Computed values

DFT (PBEsol) gives a (110) superlattice of rutile TiO2 and SiO2 (3 and 1 cation planes in turn, stress-free, space group Pmma, the ideal rutile cell's axes a ≤ b, single domain at 0 K and fixed strain) (remark: the same calculation in r2SCAN+rVV10 missed its lab check; functionals give different space groups; undoped rutile TiO2 comes out much too soft) a smallest principal static dielectric constant ε$_{s}$,min of 47.2, a principal static dielectric constant ε$_{2}$ (ε$_{1}$ ≤ ε$_{2}$ ≤ ε$_{3}$) of 77.3 and a highest principal value of the static permittivity tensor of 1270.
DFT (PBEsol) predicts that a perovskite (SrHfO$_{3}$)_8 cell with 1 O missing and Sr occupying 1 of the Hf positions (lowest arrangement found, stress-free, space group P1, pseudocubic axes a ≤ b ≤ c, single domain at 0 K and fixed strain) (remark: the same calculation in r2SCAN+rVV10 missed its lab check) has a smallest principal static dielectric constant ε$_{s}$,min of 26.7, a principal static dielectric constant ε$_{2}$ (ε$_{1}$ ≤ ε$_{2}$ ≤ ε$_{3}$) of 29.4 and a highest principal value of the static permittivity tensor of 31.7.